Formula; Space group; System; Method; Result
RuCo2; P-3m1; (0001)-oriented surface, t_film = 12.5 Å; vdW-DF-C09; work function 4.9 eV
MnFeV2O7; C2; -; HSE06; "calculated gap between filled and empty levels 1.012 eV; largest spin moment on one atom 4.076 μB"
InAl2N3; -; (11-20) film, thickness t ≈ 10 Å (ordered-cell indices), Sc substitution at the outermost In sites; r2SCAN; ionization potential 4.6 eV
Mo3VS7Se; Cm; -; r²SCAN+rVV10; density of states within about 0.4 eV of the Fermi level 0.242 states/eV per atom
In2AsSb; P3m1; -; PBEsol; "lattice constant a 4.450 Å; lattice constant c 7.324 Å; density 5.636 g/cm³; mean distance to the nearest neighbour 2.689 Å; shortest distance between two atoms 2.644 Å"
Sn3Si5; Amm2; point defect Ga(Sn) (site 2 of 3), 1 of 12 replaced; PBEsol; "lattice constant a 4.006 Å; lattice constant b 8.303 Å; lattice constant c 11.79 Å; mean distance from the doped site to its 4 nearest neighbours 2.480 Å; change in volume per atom -1.585 %"
Rb2KScH6; Fm-3m; (110) surface, 13.0 Å film; HSE03; calculated smallest direct gap 3.805 eV
CuSnO2; P4mm; sheet, thickness of 3 layers; PBE+D3(BJ); cleavage energy 0.4 J/m2